MACE-MPA-0 (machine-learned potential) run on CuCo (space group #156), -1.5% equibiaxial strain in (0001) finished: volume = 11.2 Å³ per atom
PBE+D3(BJ) run on HgPbS2 (space group #160), at p = 6 GPa finished: volume = 21.6 Å³ per atom